compound & symmetry & system & method & remark & ∫(ρ↑ − ρ↓) dV over the atom's Voronoi cell [electrons] \\
\hline
orthorhombic HfO$_{2}$ & Pca2$_{1}$, #29 & Hf-site Al adjacent to O-site N, charge +1, spin 1/2, on the O site with 3 Hf at a mean 2.10 Å, about C1 symmetry, nucleus: Hf with 6 O at 2.03 to 2.20 Å and 1 N at 2.34 Å, 2.34 Å from the atom with the most spin & DD-PBE0 on HSE06 geometries & the electron may be partly the host's own & -0.008 \\